LAK on r2SCAN geometries run on glassy Ga2O3, O atom (neighbours Ga at 1.86 Å (which has 4 O), Ga at 1.88 Å (4 O), Ga at 1.92 Å (2 O); 2.72 Å from the defect) at an O vacancy with one H 2.1 Å away (charge 0; as H on metal; the missing O was bonded to 2 Ga; the metals nearest to the vacant site are Ga at 1.2 Å, Ga at 2.2 Å, Ga at 3.2 Å, Ga at 3.5 Å and Ga at 3.5 Å) (remark: a learned potential made the glass; this form is never the stable one in HSE06) finished: s-projected atomic spin population (PAW sphere) = 0.006 electrons, atomic p spin population (PAW sphere) = 0.026 electrons
r2SCAN+rVV10 run on Pca2_1 HfO2 (011) slab in vacuum (8 cation layers), polarization along c, 1 OH⁻ adsorbed on the positive surface and 1 H⁺ on the negative surface per 37 Å² cell (remark: not checked against measurements; the bare film is only metastable) finished: formation energy per pair of surface charges from the clean film and H2O (negative when energetically favoured) = -3.163 eV
r2SCAN-D4//ωB97X-D3(BJ) run on gas-phase dissociative electron attachment e⁻ + CrCpF → CrF⁻ + Cp (remark: not checked against measurements) finished: thermodynamic threshold (T = 0 K) = 2.32 eV
rev-vdW-DF2 run on SiH2I on IrSi(011) (axes b < a < c), Si termination, precovered with 7.6 Si per nm², in-plane cell area 1.57 nm² finished: q_Bader(ads) = 0.00 e, change in work function due to adsorption = -0.07 eV, highest-frequency harmonic mode of the adsorbate = 2168 1/cm
r2SCAN+rVV10 run on a-SiO2 with 4.1 surface OH sites per nm², band of the twist of CH2 bonded to two C (mixed with the twist of CH2 bonded to C and N; the higher in wavenumber of 2 such; one mode per cell) at the reacting site after the step O-H* + SiMe3(NC4H8) → O-SiMe2(NC4H8)* + CH4, in-plane cell area of 1.5 nm² (remark: not checked against measurements; one small patch, and a learned potential made the glass; the product may have lower forms) finished: out-of-plane IR intensity per cell = 0.2 km/mol
DFT-r2SCAN run on amorphous In-Ga oxide (In:Ga = 2:1), O atom (bonded to 1 In and 2 Ga; 2.73 Å from the defect) at an O vacancy holding two H (charge +2; as one H on metal and a hydroxyl; the missing O was bonded to 1 In and 2 Ga; nearest metals Ga at 1.8 Å, Ga at 2.0 Å, In at 2.6 Å, In at 3.3 Å and In at 3.3 Å) (remark: such values missed their lab check; a learned potential made the glass; includes a lasting rearrangement of the glass) finished: ¹⁷O quadrupole coupling C_Q (eQV_zz/h) = 5.39 MHz, asymmetry parameter η of the electric field gradient tensor = 0.38
r2SCAN+rVV10 run on Ge(100)(2×1)-H (one H atop each dimer atom) with 6.3 Cl per nm² substituted for H, removal of one surface atom as GeCl(g), surface area of 1.28 nm² per cell (remark: not checked against measurements; an upper bound) finished: E_rem, lowest value among the sites found, any ligands sourced from the surface = 4.74 eV
optB88-vdW//rev-vdW-DF2 run on reaction MoCp2Cl2* → MoCpCl2* + (Cp)* on Mo(110) precovered with 1.7 (Cp) per nm², in-plane cell area 1.75 nm² (remark: the same calculation in rev-vdW-DF2 missed its lab check on clean surfaces' barriers; the path may rise further; any barrier to entering the layer is left out; only an estimate, as no saddle converged) finished: TS energy vs. gas-phase reactant = -1.93 eV
r2SCAN ΔSCF on HSE06 geometries run on amorphous HfO2 on amorphous In3GaZn2O8, O atom (bonded to 1 H at 1.01 Å, 2 Hf at 2.27 to 2.33 Å and 1 In at 2.36 Å; bonded to the added H; 0.5 Å into the amorphous HfO2 from the interface) at an O vacancy with added 2 H (charge +4; at the interface) in a stack (remark: atoms' shifts narrowly missed their lab check; one small model of the interface; includes a wider rearrangement of the stack; the passivant doesn't stay bonded at the defect) finished: O 1s CLS vs. the same atom with the defect absent = 1.96 eV
DFT-r2SCAN run on hexagonal tantalum nitride (TaN) [P-6m2], interstitial Cl diffusion, Cl substitutional on a N site by kick-out in the ground state, highest saddle of [001] migration, Cl coordinated by 3 N + 6 Ta (remark: rough, from a coarse k-mesh) finished: Ω_rel = 19.1 Å^3
RPBE molecular dynamics run on free monolayer of h-BN, one impact of a neutral 15 eV Ar atom, incident along the normal, aimed at a point 0.1 Å from the highest B atom, on a line that passes 0.10 Å from B at the top and 1.38 Å from N at the top, slab at 0 K (remark: not checked against measurements; one trajectory, not a mean) finished: max. Ar depth relative to the highest host atom (positive below, negative above) = -1.13 angstrom, maximum recoil energy of any slab atom = 2.03 eV
optB88-vdW on rev-vdW-DF2 geometries run on clean wurtzite ZnO(10-10), ordered monolayer of the thiol C2H6S (R-SH → RS* + H*, R = ethyl, H* on a surface anion) (remark: this kind of calculation missed its lab check) finished: surface density that minimises the energy per adsorbed molecule (2.98, 3.98 and 4.47 compared) = 2.98 molecules/nm²
ωB97M-V//ωB97X-D3(BJ) run on gas-phase dissociative electron attachment e⁻ + Hf(OMe)4(NCMe) → Hf(OMe)3(NCMe)⁻ + OCH3, NCMe: acetonitrile (remark: not checked against measurements) finished: thermodynamic threshold (T = 0 K) = 2.74 eV
LAK on r2SCAN geometries run on 4H-SiC (P63mc) with Be on 2.78% of the Si sites (1.3×10²¹ cm⁻³), periodic array of neutral dopants, site beside 4 C (hexagonal), at the undoped r2SCAN lattice, site symmetry 3m, no spin-orbit coupling (remark: not checked against measurements; another form is close in energy, and other methods may prefer it) finished: minority-spin VB edge shift (doped − undoped), lowest split level = -0.235 eV, minority-spin spectral weight of the lowest VBM sublevel = 41 %, ΔE_VBM (doped − undoped, 2nd-lowest sublevel, minority spin) = 0.386 eV, spectral weight of the next-to-lowest minority-spin level formed by the splitting of the top of the valence band = 58 %
DFT-HSE06 run on zincblende Si0.5Ge0.5, Au dopant on a Si site, ordered-alloy cell, N↑ − N↓ equivalent to 1 μB with defect charge 0 and 0 μB with defect charge -1 (remark: the spin is unsure) finished: transition level ε(-/0) measured from the VBM = 0.47 eV, transition level ε(-/0) measured down from the CBM = 0.62 eV
DD-PBE0 on HSE06 geometries run on 4H-SiC, Ti–S defect pair (Ti_Si–S_C), 4H polytype, charge 0, spin 1, on the quasi-cubic site of C and the quasi-cubic site of Si, about C3v symmetry, nucleus: Ti with 4 C at 2.05 to 2.50 Å and 1 S at 2.31 Å, part of the defect and with the most spin (remark: transition-metal guests' couplings missed their lab check; much of the isotropic part may be the PAW potential's error; the orbital term is left out, and may be large) finished: ⁴⁷Ti isotropic hyperfine coupling constant = 21.9 MHz
r2SCAN ΔSCF on r2SCAN+rVV10 geometries run on surface-hydroxylated (0001) α-Al2O3 (areal density of bridging OH = 15.3 nm⁻²), Al atom (bonded to 3 O and Al of the surface) of the adsorbed product of the step O-H* + (O)2AlEt* → (O)3Al* + C2H6 (earlier: AlEt3 monomer binds at O-H and loses Et as C2H6, then the grafted group loses Et as C2H6 to another O-H), adsorbed at an areal density of 0.73/nm² (remark: its lab check passed, but had no case like this; the product may have lower forms) finished: Al 2p3/2 BE shift from the substrate signal = -0.09 eV, initial-state contribution to the substrate-referenced aluminum 2p3/2 binding-energy shift = -0.35 eV, Al 2p3/2 core-level shift from the substrate line (final-state part only) = 0.26 eV
RPBE run on tin cluster of 5 atoms on Ru(0001) precovered with a complete H layer in fcc threefold hollows, unreacted with the surface (remark: the same calculation in r2SCAN+rVV10 missed its lab check) finished: total energy difference, heaped or upright configuration minus flat-lying configuration = 1.09 eV
DFT-r2SCAN run on C interstitial near the Al2O3/4H-SiC(0001) interface, 0.5 Å from interface 2 on the amorphous Al2O3 side, C face (000-1) of 4H-SiC, q = +2: 1 C + 3 Si bonds, q = -4: 2 Al + 1 C + 1 Si bonds (remark: one site in one model; includes a wider rearrangement of the stack; involves a charge that breaks a bond of the interface's own; the defect moves or rebonds away from this site; not converged with the cell's size; the same calculation in HSE06 missed its lab check) finished: effective correlation energy U_eff at charge state -3 = 0.40 eV
LDA on r2SCAN+rVV10 geometries run on Pca2_1 Hf0.5Zr0.5O2 (001) slab in vacuum (6 cation layers), polarization along c, alternating Hf and Zr planes, 1×2 surface cell, 2 × (OH⁻ on +P, H⁺ on −P), 1 Be on Hf sites and 1 O vacancy per 53 Å² cell, dopants in the surface cation layer on the +P side (remark: not checked against measurements; includes a lasting rearrangement of the host) finished: energy of solution per Be ion, wurtzite BeO taken up, monoclinic HfO2 given off = 0.897 eV per Be
G0W0@ωB97X-D3(BJ)//ωB97X-D3(BJ) run on gaseous PCl4, name: phosphorus tetrachloride (remark: not checked against measurements) finished: ionisation energy of occupied level 13, counted from the highest, degenerate levels grouped = 25.4 eV, ionisation energy of occupied level 14, counted from the highest, degenerate levels grouped = 26.4 eV, ionisation energy of occupied level 15, counted from the highest, degenerate levels grouped = 28.1 eV
DFT-r2SCAN run on amorphous InGaZnO4 (cooled at 3 K/ps), O atom (bonded to 1 In, 1 Ga and 2 Zn; 3.15 Å from the defect) at an O vacancy holding one H (charge -1; as H on metal; the missing O was bonded to 2 Ga and 2 Zn; nearest metals Ga at 1.6 Å, Zn at 1.7 Å, Zn at 2.0 Å, Ga at 2.5 Å and Zn at 3.4 Å) (remark: not checked against measurements; a learned potential made the glass; it may ionize in a larger cell; metals trap two of the electrons, and in HSE06 such forms are almost never as stable as charge +1; without the cell's charged background, about 0.2 eV higher per unit of positive charge; with the core hole its sign may differ) finished: O 1s binding energy shift in the initial-state approximation, relative to the O mean in the pristine film = 0.07 eV, initial-state O 1s core-level binding energy shift relative to the same atom in the defect-free structure = -0.09 eV
LC-ωPBE-D3(BJ)/SMD//B3LYP-D4 run on F⁻-induced Si–N bond scission in SiF3-N(SiH3)2 (a cluster representing silicon nitride) in water, 1 further explicit water, etchant at 1 mol/L, associative path (remark: this method missed its lab check; with so few waters the separated reactants lie too high, so the etchant seems too reactive) finished: ΔG‡ of TS4 (Si–N bond scission) measured from the separated reactants at 25 °C = -57.4 kJ mol⁻¹, Gibbs free energy of the product complex relative to the separated reactants at 25 °C = -84.2 kJ mol⁻¹
HSE06 on r2SCAN geometries run on cubic Si [Fd-3m], Si-site Se impurity at the 90-degree Shockley partial dislocation, Burgers vector 1/6⟨112⟩, line along ⟨110⟩, glide plane (111), core structure: glide set, with the single-period reconstruction, one defect per 15.4 Å of line (remark: the same calculation in r2SCAN missed its lab check; the clean core has a lower form, which was corrected for) finished: binding energy to the dislocation (positive = attractive) at a Fermi level 0.1 eV above the VBM = 0.65 eV, binding energy to the dislocation (positive = attractive) at a Fermi level 0.98 eV above the VBM = 1.59 eV
DFT-r2SCAN run on Ru replacing Si at the (114)[1-10] STGB in C11b MoSi2, Si substitutional site, 0.7 Å off the boundary plane, 1 solute/0.81 nm² (remark: not checked against measurements; may not be fully relaxed) finished: segregation energy relative to a substitutional site in bulk MoSi2 (negative = favorable segregation) = -2.84 eV
HSE06 on r2SCAN+rVV10 geometries run on cubic rocksalt (B1) Al0.75Sc0.25N with magnesium and silicon substituting 2.08% and 2.08% of the cations, respectively, cell and ions relaxed to zero stress, single Al34Sc12SiMgN48 SQS cell (remark: the same calculation in r2SCAN+rVV10 missed its lab check) finished: energy relative to the wurtzite-type (B4) structure = 166.1 meV per formula unit
PBEsol on HSE06 geometries run on wurtzite GaN [P63mc], Li on Ga's site next to a vacancy of N, charge 0, spin 1/2, about Cs symmetry, nucleus: Ga with 4 N at 1.93 to 1.99 Å, 5.27 Å from the atom with the most spin, mean of 2 alike (remark: this charge is never the stable one) finished: CQ(⁶⁹Ga) = 14.6 MHz, N↑ − N↓ in the atom's Voronoi cell = 0.005 electrons
rev-vdW-DF2 run on Ir(CHD)* → Ir* + CHD* step on Ir(100), chd: 1,3-cyclohexadiene (remark: this method missed its lab check; the barrier may be too low, as DFT didn't follow the whole path; the saddle is mainly another motion than the bond's breaking) finished: Ea from the adsorbed reactant = 1.16 eV
B2GP-PLYP-D3(BJ)//ωB97X-D3(BJ) run on gas-phase dissociation LaCl2(OSiMe3) → LaCl2 + OSiMe3 (remark: not checked against measurements) finished: bond cleavage energy at 0 K = 5.78 eV
harmonic transition-state theory on rev-vdW-DF2 run on decomposition of surface-bound CH2N(CH2)CH2 to surface-bound CH2N(CH)CH2 and hydrogen adatom on Pt(111) (remark: this method missed its lab check on barriers) finished: log₁₀ of the forward rate constant kf (s⁻¹) at 200 °C = -2.4, log₁₀ of the forward rate constant kf (s⁻¹) at 300 °C = 0.4, log₁₀ of the forward rate constant kf (s⁻¹) at 400 °C = 2.3, log10 kb (s⁻¹ per site, unit coverages) at 300 °C = 6.6
RPBE//r2SCAN+rVV10 run on AgCl(100), reaction Ag* + Cl* + pyridine(g) → Ag vacancy + AgCl(py)(g) (py = pyridine) at a top Ag atom (originally bonded to 4 Cl), 1.81 nm² cell (remark: not checked against measurements; the whole slab distorted, so it may not be the real surface) finished: ΔE_rxn per atom removed (overall reaction) = -0.15 eV
HISS run on monoclinic ZrO2, La dopant on a Zr site, spin state with total moment 3 μB for defect charge +2 and 2 μB for defect charge +1 (remark: the same atoms are lower as another defect; from an extrapolated curve; such values missed their lab check) finished: lattice relaxation energy in charge state +2, starting from the relaxed structure of charge state +1 = 1.37 eV, Huang–Rhys factor in charge state +2, starting from the geometry of charge state +1 = 36